Computed values

Q: What does GGA-PBEsol give for ZnSc₂O in R3m?
A: The mass density is 4.730 g/cm³, the mean NN distance is 2.367 Å, the a is 3.155 Å, the length of lattice vector c is 20.92 Å and the mean Zn-site bond distance (CN = 12) is 3.027 Å.

Q: What does r²SCAN give for BaMg₂As₂ in Fddd?
A: The mass density is 4.072 g/cm³, the mean NN distance is 2.748 Å, the a is 8.700 Å, the lattice parameter b is 11.04 Å, the length of lattice vector c is 11.40 Å and the mean As-site bond distance (CN = 4) is 2.652 Å.

Task: estimate the r²SCAN result for Cu₂HgGeTe₃Se in Cm.
Answer: mass density 6.565 g/cm³, mean NN distance 2.519 Å, a 8.607 Å, lattice parameter b 8.625 Å, length of lattice vector c 7.249 Å and β (conventional cell) 125.9 deg

Task: estimate the r²SCAN result for CaLaLiS₃ in C2/m.
Answer: mass density 3.327 g/cm³, mean NN distance 2.709 Å, a 18.08 Å, lattice parameter b 3.981 Å, length of lattice vector c 8.107 Å and β (conventional cell) 105.2 deg

Task: estimate the GGA-PBEsol result for In₂GaN₃ in P-3m1.
Answer: mass density 8.206 g/cm³, mean NN distance 2.234 Å, a 3.189 Å, length of lattice vector c 7.842 Å and mean In-site bond distance (CN = 6) 2.302 Å

Q: What does r²SCAN give for Cs₂K₂Cd₄As₃P in Cm?
A: The mass density is 4.553 g/cm³, the mean NN distance is 2.972 Å, the a is 22.99 Å, the lattice parameter b is 4.524 Å, the length of lattice vector c is 7.829 Å and the β (conventional cell) is 109.9 deg.

Task: estimate the r2SCAN+D3(BJ) result for ScSb3Se4TeS in Pm.
Answer: mass density 5.450 g/cm³, mean NN distance 2.725 Å, a 7.002 Å, lattice parameter b 3.968 Å, length of lattice vector c 9.997 Å and β (conventional cell) 103.6 deg

Task: estimate the r²SCAN result for ZnSc₃Ru₂ in P4/mmm.
Answer: mass density 6.518 g/cm³, mean NN distance 2.767 Å, a 3.246 Å, length of lattice vector c 9.732 Å and mean Zn-site bond distance (CN = 12) 3.018 Å

Q: What does r2SCAN+rVV10 give for Pb₃Te₄ in R-3m?
A: The mass density is 7.915 g/cm³, the mean NN distance is 3.131 Å, the a is 4.457 Å, the length of lattice vector c is 41.41 Å and the mean Pb-site bond distance (CN = 6) is 3.190 Å.

Q: What does HSE give for ZrMnCoGe in F-43m (+3% biaxial strain in the (001) plane)?
A: The mass density is 8.249 g/cm³, the mean NN distance is 2.630 Å, the minimum distance from Zr to its nearest neighbors is 2.630 Å, the longest center-to-vertex distance in the Zr coordination polyhedron is 2.630 Å and the lattice strain perpendicular to the (001) planes is -1.733 %.

Task: estimate the r²SCAN result for InBAl2Sb4 in I-4.
Answer: mass density 5.031 g/cm³, mean NN distance 2.478 Å, a 6.040 Å, length of lattice vector c 12.06 Å and mean B-site bond distance (CN = 4) 2.330 Å

Task: estimate the GGA-PBEsol result for Ag2PbZrS2Se2 in C2.
Answer: mass density 6.314 g/cm³, mean NN distance 2.518 Å, a 10.17 Å, lattice parameter b 7.101 Å, length of lattice vector c 6.650 Å and β (conventional cell) 126.3 deg